DFT results

Crystal & System & Theory & Remark & Initial-state oxygen 1s core-electron binding energy minus its mean value in the film without defects [eV] & Change in the atom's initial-state O 1s binding energy on introducing the defect [eV] \\
\hline
amorphous InGaZnO4 (a-InGaZnO4) & O atom (bonded to 1 In and 3 Zn; 3.82 Å from the defect) at an O vacancy (charge +2; the missing O was bonded to 1 In, 1 Ga and 2 Zn; nearest metals Zn at 1.9 Å, Ga at 2.4 Å, Zn at 2.5 Å, In at 2.6 Å and Ga at 3.4 Å) & r2SCAN meta-GGA & not checked against measurements; a learned potential made the glass; includes a lasting rearrangement of the glass; without the cell's charged background, about 0.2 eV higher per unit of positive charge; with the core hole its sign may differ & -0.02 & 0.07 \\